[DFT (PBE)] lithium cesium chromate (#216), (111) plane strained biaxially by -1.5%: E_strained − E_unstrained = 1.870 meV atom⁻¹, mean biaxial stress (tension positive) = -1.007 GPa
[r2SCAN meta-GGA] ordered CdS0.4Se0.6 (#12), [100]–[010] shear strain: +6.75%: E_strained − E_unstrained = 11.69 meV atom⁻¹, shearing stress (τ) = 2.513 GPa
[DFT (PBE)] ordered CdS0.5Se0.5 (#156), (11-20) plane strained biaxially by -1.5%: E_strained − E_unstrained = 2.662 meV atom⁻¹, mean biaxial stress (tension positive) = -1.012 GPa
[WC] ordered Ge0.5Si0.5O2 (#82), -3% biaxial strain parallel to (001), zero out-of-plane strain: E_strained − E_unstrained = 4.817 meV atom⁻¹, mean biaxial stress (tension positive) = -1.815 GPa
[PET-OMAD-S (machine-learned potential)] ordered Ta0.5Nb0.5As0.5P0.5 (#44), (010) plane strained biaxially by -2.4%: E_strained − E_unstrained = 14.95 meV atom⁻¹, mean biaxial stress (tension positive) = -6.297 GPa
[DFT (PBEsol)] caesium lead chloride (#160), (0001) plane strained biaxially by -1%: E_strained − E_unstrained = -0.278 meV atom⁻¹, mean biaxial stress (tension positive) = -0.127 GPa
[MACE-MPA-0 (machine-learned potential)] tetragonal hafnium(IV) oxide, uniaxial [100] strain of -1.6%: E_strained − E_unstrained = 1.730 meV atom⁻¹, uniaxial stress (tension positive) = -3.127 GPa
[DFT (PBEsol)] bismuth orthosilicate (#220), uniaxial [001] strain of -1.6%: E_strained − E_unstrained = 1.792 meV atom⁻¹, uniaxial stress (tension positive) = -2.240 GPa
[DFT (PBE)] CuGaAsCl (#9), uniaxial [010] strain of -1.5%: E_strained − E_unstrained = 1.082 meV atom⁻¹, uniaxial stress (tension positive) = -0.917 GPa
[MACE-MPA-0 (machine-learned potential)] Zr2FeB2 (#127), [001]–[100] shear strain: +3.6%: E_strained − E_unstrained = 5.764 meV atom⁻¹, shearing stress (τ) = 4.095 GPa
[DFT (PBE)] ordered Hg0.5Zn0.5S0.75Se0.25 (#156), (11-20) plane strained biaxially by +2.4%: E_strained − E_unstrained = 7.541 meV atom⁻¹, mean biaxial stress (tension positive) = 2.148 GPa
[DFT (PBEsol)] CeYCo6B4 (P6/mmm), -1.5% biaxial strain in the (0001) plane (remark: doubtful): E_strained − E_unstrained = 5.612 meV atom⁻¹
[SevenNet-l3i5 (machine-learned potential)] cesium hexachloroplatinate(IV) (#225), uniaxial [001] strain of +1.5%: E_strained − E_unstrained = 0.206 meV atom⁻¹, uniaxial stress (tension positive) = 0.137 GPa
[DFT (PBE)] ordered In0.75Al0.25N (#12), uniaxial [010] strain of +2%, laterally clamped: E_strained − E_unstrained = 4.467 meV atom⁻¹, uniaxial stress (tension positive) = 6.099 GPa
[SevenNet-0 (machine-learned potential)] Sc8P3I3 (#12), uniaxial [001] strain of -0.5%: E_strained − E_unstrained = 0.089 meV atom⁻¹, uniaxial stress (tension positive) = -0.273 GPa
[PET-OMAD-S (machine-learned potential)] Cd4Se2STe (Pmm2), +3% uniaxial strain along [100], other dimensions held: E_strained − E_unstrained = 5.978 meV atom⁻¹, uniaxial stress (tension positive) = 2.177 GPa
[PET-OMat-S (machine-learned potential)] FeCoSi (P-3m1), -1.2% biaxial strain in the (0001) plane: E_strained − E_unstrained = 4.447 meV atom⁻¹, mean biaxial stress (tension positive) = -5.692 GPa
[PET-OMat-S+D3(BJ) (machine-learned potential)] ordered Mg0.5Zn0.5S0.75Se0.25 (#38), (100) plane strained biaxially by -1%: E_strained − E_unstrained = 1.519 meV atom⁻¹, mean biaxial stress (tension positive) = -1.135 GPa
[MACE-MPA-0 (machine-learned potential)] Sn3Si5 (P-43m), +2.4% uniaxial strain along [111]: E_strained − E_unstrained = 3.844 meV atom⁻¹, uniaxial stress (tension positive) = 1.990 GPa
[LDA (VWN)] TaV2MoCN3 (#156), (0001) plane strained biaxially by +2.4% (remark: doubtful: it includes the strain energy of another functional's geometry): E_strained − E_unstrained = 56.38 meV atom⁻¹
[EAM (force field)] TiCo2Al2 (I4/mmm), -1% biaxial strain in the (001) plane: E_strained − E_unstrained = 0.615 meV atom⁻¹, mean biaxial stress (tension positive) = -0.704 GPa
[SevenNet-l3i5 (machine-learned potential)] Cu3S2Se (#187), (0001) plane strained biaxially by -1.5%: E_strained − E_unstrained = 4.779 meV atom⁻¹, mean biaxial stress (tension positive) = -2.900 GPa
[PET-OMat-S (machine-learned potential)] ordered CdSe0.25Te0.75 (#8), +2.4% biaxial strain parallel to (100), zero out-of-plane strain: E_strained − E_unstrained = 10.08 meV atom⁻¹, mean biaxial stress (tension positive) = 1.815 GPa
[PET-MAD-S 1.6 (machine-learned potential)] ordered Ge0.5Si4.5C (#156), (0001) plane strained biaxially by +0.75%: E_strained − E_unstrained = 1.151 meV atom⁻¹, mean biaxial stress (tension positive) = 1.443 GPa